Compound	Symmetry	Case	Theory	Remark	Result
bare Mo(110)	-	reaction Mo(PhEt)2 → C16H19Mo* + H* (by C-H scission; Mo(PhEt)2 = bis(ethylbenzene)molybdenum) at a full inhibitor layer of pyridine (bound by pyridine → C5H4N* + ½ H2; 4.6 per nm²), 1.54 nm² cell	rev-vdW-DF2//r2SCAN+rVV10	not checked against measurements; a structure isn't fully relaxed	transition-state energy (relative to the separated reactants) 1.34 eV; shift of the transition-state energy by the inhibitor (inhibited less uninhibited surface, each at its best site) 4.43 eV; reaction energy (from the separated reactants to the adsorbed products) 0.79 eV
NH₃-promoted aqueous Ge-Ge hydrolysis in germanium modeled as the GeH₂(GeH₃)-GeH₃ cluster	-	explicit solvation by 3 extra waters, 1 molar etchant, direct channel, not via an adduct	B3LYP-D4/C-PCM	this method missed its lab check; ωB97M-V's barriers for Ge and SiGe are far above those from measured etch rates	Gibbs energy rise at 25 °C (between the two points that set ωB97M-V's barrier) 137.5 kJ/mol
the reaction cyclo[CH(SiH)CHCHCHCH]* → cyclo[CH(Si)CHCHCHCH]* + H* on Si-terminated MnP-type RhSi(011) (axes b < a < c)	-	-	rev-vdW-DF2	-	Si-H distance in the transition state (breaking bond) 2.14 Å; magnitude of the transition state's imaginary frequency (rigid slab) 629 cm-1; net Bader charge on the adsorbate in the transition state -0.68 e; zero-point correction to the forward barrier -0.08 eV
AlN (wurtzite), Zn content 25% and Ta content 12.5% of cation sites	-	cell and ions relaxed to zero stress, single Al₃₀Zn₁₂Ta₆N₄₈ SQS cell	r²SCAN	the same calculation in r2SCAN+rVV10 missed its lab check	optical permittivity perpendicular to c 5.15; optical permittivity along c 5.55
the reaction CF2C(O)CHC(CF3)O* → CF2C(O)CHC(CF2)O* + F* on Cu(111)	-	-	r2SCAN+rVV10//rev-vdW-DF2	the same calculation in rev-vdW-DF2 missed its lab check	activation barrier from the adsorbed reactant 0.84 eV
product complex of the gas-phase ligand exchange Hf(N(CH3)2)4 + AlH3 → HfH(N(CH3)2)3 + AlH2(N(CH3)2)	-	S = 0	ωB97M-V//ωB97X-D3(BJ)	not checked against measurements	enthalpy at 298 K relative to the separated reactants -179.0 kJ/mol
bare W(100)	-	one impact of a neutral 15 eV He atom, incident along the normal, on a line that passes 1.65 Å from W at the top and 1.80 Å from W at the top, slab at 0 K, depths below the host's highest atom, negative above it	r2SCAN molecular dynamics	one trajectory, not a mean	kinetic energy of the projectile (at 0.5 fs) 14.93 eV; kinetic energy of the projectile (at 2.9 fs) 14.74 eV; kinetic energy of the projectile (at 5.4 fs) 14.28 eV; kinetic energy of the projectile (at 7.9 fs) 13.24 eV; kinetic energy of the projectile (at 10.5 fs) 11.08 eV; kinetic energy of the projectile (at 13.5 fs) 7.41 eV
gas-phase reaction Li(MeCp) → Li + MeCp	-	-	a collision-limit estimate on ωB97M(2)//PBE0-D3(BJ)	not checked against measurements	log10 of an upper bound on the high-pressure rate constant in s⁻¹ (200 °C) -20.5; log10 of an upper bound on the high-pressure rate constant in s⁻¹ (300 °C) -13.9; log10 of an upper bound on the high-pressure rate constant in s⁻¹ (400 °C) -9.3
a 3-atom Co cluster on bare TiN(100)	-	unreacted with the surface	r2SCAN+rVV10	this method missed its lab check	energy of the heaped or upright form less the flat-lying form 0.25 eV
amorphous oxide of In and Ga in the atomic ratio 3:1	-	In atom (bonded to 6 O; 3.17 Å from the defect) at interstitial H (charge +1; as a hydroxyl; nearest metals In at 2.6 Å, In at 2.7 Å, In at 2.8 Å, In at 2.9 Å and In at 3.0 Å)	LAK on r2SCAN geometries	such values missed their lab check, which had only other elements; a learned potential made the glass; includes a lasting rearrangement of the glass	quadrupole coupling C_Q of ¹¹⁵In 172 MHz
amorphous Al₂O₃ surface with an OH density of 7.2 nm⁻²	-	reaction O-H* + WCl5 → O-WCl4* + HCl at a full inhibitor layer of (dimethylamino)trimethylsilane (bound by SiMe3(NMe2) + H* → SiC3H9* + C2H7N; 2.7 per nm²), less one molecule per cell,, 1.11 nm² supercell	rev-vdW-DF2//r2SCAN+rVV10	not checked against measurements; an unconfirmed saddle; one patch of a glass that a learned potential made; the slab has a lower form	transition-state energy (relative to the separated reactants) -1.19 eV; activation barrier (from the adsorbed state) 0.17 eV; shift of the transition-state energy by the inhibitor (inhibited less uninhibited surface, each at its best site) 0.01 eV
amorphous InGaZnO4 of low density (5.53 g/cm³)	-	O atom (bonded to 1 Ga and 2 Zn at 1.84 to 1.91 Å) (the higher in coupling of 2 such), defect-free, quenched sample 3	HSE06 on r2SCAN geometries	such values missed their lab check; a learned potential made the glass	quadrupole coupling C_Q of ¹⁷O 5.24 MHz
intermediate in the gas-phase exchange of ligands between AlF₃ and BCl₃ to give AlClF₂ and BCl₂F	-	singlet, both breaking and forming bonds present	ωB97X-D3(BJ)	-	entropy at 298 K and 1 bar relative to the separated reactants -153.4 J/(mol K); total Hirshfeld charge on the first reactant's atoms -0.02 e
HCOOH adsorbed on Co(0001), with a full layer of H in fcc hollows	-	coverage 1.19 per nm², intact	r2SCAN+rVV10	at best metastable, as a reacted form is lower in r2SCAN+rVV10	shortest nonbonded distance from adsorbate H to surface Co 2.77 Å; largest change in C-O bond length on adsorption -0.007 Å; largest change in O-H bond length on adsorption 0.006 Å; largest change in C-H bond length on adsorption 0.001 Å
Cl at the asymmetric Σ75 52.2° GB with planes (3 4̄ 0)/(2 1̄1 10) in face-centred cubic Rh	-	lowest-energy configuration found, 3.69 solute atoms/nm²	r2SCAN + Landauer transport	this method missed its lab check on pure metals' clean boundaries; the solute changed the boundary's structure	specific resistance added to the clean boundary's 0.103 fΩ m²; specific resistance 0.517 fΩ m²; mean electron reflection probability (incident from the (3 -4 0) grain) 54.9 %; mean electron reflection probability (incident from the (2 -11 10) grain) 54.4 %; Landauer conductance per area 1.056 ×10¹⁵ S/m²
wurtzite AlN with Sc on 50% of the cation sites	-	(0001) film at -3% biaxial strain, one quasi-random Al24Sc24N48 cell	r²SCAN	not checked against measurements	longitudinal sound speed along c at open circuit 8.35 km/s
amorphous oxide with a metal composition of In:Ga:Zn = 2:3:1	-	In atom (bonded to 6 O; to 5 O without the defect; 3.56 Å from the defect) at an O vacancy holding one H (charge -1; as H on metal; the missing O was bonded to 2 In, 1 Ga and 1 Zn; nearest metals In at 1.5 Å, In at 1.8 Å, In at 2.6 Å, In at 2.8 Å and Ga at 3.4 Å)	HSE06 on r2SCAN geometries	such values missed their lab check, which had only other elements; a learned potential made the glass; metals trap two of the electrons, and in HSE06 such forms are almost never as stable as charge +1	quadrupole coupling C_Q of ¹¹⁵In 179 MHz
Si	-	Taᵢ, spin state with total moment 3 μB for defect charge +2 and 2 μB for defect charge +1	HSE06	the spin is unsure; such barriers missed their lab check, and real ones can be far lower	Marcus capture barrier (electron capture at charge +2) 1.92 eV; classical capture barrier from the configuration-coordinate curves (hole capture at charge +1) 0.11 eV; Marcus capture barrier (hole capture at charge +1) 0.11 eV
gallium dangling bond back-bonded to three nitrogen atoms near the interface of SiO₂ on polar Al₀.₂₅Ga₀.₇₅N faces	-	0.6 Å into the Al0.25Ga0.75N from interface 1, the metal face, (0001), of Al0.25Ga0.75N against SiO2, total charge 0, reaction: Ga• + HCl → Ga-Cl + H	r²SCAN	one path at one site in one model; the released atom ends up bonded, not free; an end point may not be fully relaxed; may include a change elsewhere in the stack; not checked against measurements	energy of the final state relative to the neutral dangling bond alone and HCl in the gas -0.22 eV; reaction energy from separated reactants to separated products 0.76 eV
intermediate of the gas-phase ligand exchange MoCp(CO)2(NO) + AlH3 → MoH(CO)2(NO) + AlH2Cp	-	singlet, both breaking and forming bonds present	ωB97X-D3(BJ)	-	entropy at 298 K and 1 bar relative to the separated reactants -162.9 J/(mol K); Mo-Al distance (additional bond between the two reactants) 2.62 Å; Mo-Al Mayer bond order (additional bond between the two reactants) 0.47; Mo-H distance (additional bond between the two reactants) 1.94 Å; Mo-H Mayer bond order (additional bond between the two reactants) 0.37; total Hirshfeld charge on the first reactant's atoms 0.01 e
isolated neutral Mo–Cd diatomic system	-	lowest-energy state found, with respect to the isolated atoms	scalar-relativistic LDA	not checked against measurements	interaction energy (0.35 Å apart) 8056.3 eV; interaction energy (0.4 Å apart) 5530.5 eV; interaction energy (0.45 Å apart) 3931.4 eV; interaction energy (0.5 Å apart) 2894.7 eV; interaction energy (0.6 Å apart) 1661.6 eV; interaction energy (0.7 Å apart) 974.7 eV
isolated neutral Si–P diatomic system	-	lowest-energy state found, with respect to the isolated atoms	scalar-relativistic PBE0	not checked against measurements	interaction energy (0.125 Å apart) 10663.0 eV; interaction energy (0.15 Å apart) 7827.2 eV; interaction energy (0.2 Å apart) 4562.3 eV; interaction energy (0.25 Å apart) 2866.2 eV; interaction energy (0.3 Å apart) 1923.0 eV; interaction energy (0.35 Å apart) 1369.0 eV
W(NtBu)2(NMe2)2 adsorbed on bare Ru(0001)	-	undissociated, 0.63 molecules/nm²	r2SCAN+rVV10	partly dissociated, with a bond stretched by over 18%; at best metastable, as a reacted form is lower in r2SCAN+rVV10	deformation energy of the surface 0.48 eV; deformation energy of the adsorbate 6.76 eV; interaction energy of the deformed adsorbate and surface -11.29 eV; nonlocal dispersion term of the adsorption energy -1.94 eV
CsCl-type MgRh	Pm-3m	-	PBEsol	not checked against measurements	electron-phonon coupling constant λ 0.183; transport electron-phonon coupling constant λ_tr 0.197; logarithmic average phonon energy ω_log 14.0 meV
gaseous Ru(CO)3(NMe3)⁻	-	doublet, anion of: tricarbonyl(trimethylamine)ruthenium	ωB97X-D3(BJ)	-	largest C-Ru-N angle 148 degrees
isolated neutral Ru–Pd diatomic system	-	state: lowest found, ratio: interaction energy / unscreened nuclear repulsion energy	scalar-relativistic r2SCAN	not checked against measurements	screening function (1.4 Å apart) 0.00136; screening function (1.5 Å apart) 0.000863; screening function (1.6 Å apart) 0.000520; screening function (1.8 Å apart) 0.000113; screening function (2 Å apart) -9.33e-05; screening function (2.2 Å apart) -0.000174
m-Hf₀.₅Zr₀.₅O₂ (space group P21/c) with substitutional V at 12.5% of cation sites and N at 6.25% of anion sites	-	cell and ions relaxed to zero stress, single Hf₁₄Zr₁₄V₄O₆₀N₄ SQS cell	r²SCAN	-	mean static permittivity (at fixed strain) 20.7; lowest principal static permittivity (at fixed strain) 16.9; middle principal static permittivity (at fixed strain) 22.0; highest principal static permittivity (at fixed strain) 23.2
amorphous Si₃N₄ (NH₂: 4.3 nm⁻², NH: 4.3 nm⁻²)	-	F atom (bonded to Si of the surface) of reacted MoF6 (split into F5Mo (on N) and F (on Si)), at a coverage of 0.86/nm²	HSE06 ΔSCF on r2SCAN+rVV10 geometries	its lab check passed, but had no case like this; one small patch, and a learned potential made the glass; the surface is metastable, as it has a lower form; other products may be lower	core-level F 1s binding energy (from the vacuum level of the adsorbate-free surface, calibrated to one measured line) 690.19 eV
wurtzite AlN	P63mc	interstitial Zn	r2SCAN with HSE06 band edges	a lower state may be missing; such peaks were too low in GaN	emission peak if radiative (hole capture at charge 0) 2.84 eV
polar orthorhombic (Pca2_1) ZrO₂, Al on 12.5% of cation sites, Si on 6.25% of cation sites, compensating O vacancies on 3.12% of O sites	-	cell and ions relaxed to zero stress, single Zr₂₆Al₄Si₂O₆₂ SQS cell	r2SCAN+rVV10	the polar phase is strongly distorted; the cell is held, and may deform if free	mean Born effective charge of Al 3.43 e; mean Born effective charge of Zr 5.24 e; mean Born effective charge of Si 3.86 e; mean Born effective charge of O -2.54 e
Pca2_1 HfO₂ (100) slab in vacuum (6 cation layers)	-	polar c axis, coverage of 2 HF per 25 Å² on each face	HSE06 on r2SCAN+rVV10 geometries	not checked against measurements	surface energy (mean of both faces, relative to the crystal and free HF at 0 K) -0.82 J/m2; energy relative to the bulk monoclinic (P21/c) phase and free HF at 0 K -142.3 meV per cation; energy of the crystal that it was cut from relative to the bulk monoclinic (P21/c) phase 72.4 meV per cation; energy change from the bare film (per HF taken up, negative if favorable) -1.846 eV
amorphous oxide with a metal composition of In:Ga:Zn = 3:1:1	-	O atom (bonded to 3 In and 1 Ga; 2.52 Å from the defect) at interstitial H (charge +1; as a hydroxyl; nearest metals In at 2.5 Å, Ga at 2.6 Å, In at 2.7 Å, In at 2.7 Å and In at 2.8 Å)	r²SCAN	such values missed their lab check; a learned potential made the glass	quadrupole coupling C_Q of ¹⁷O -3.06 MHz; field-gradient asymmetry η 0.41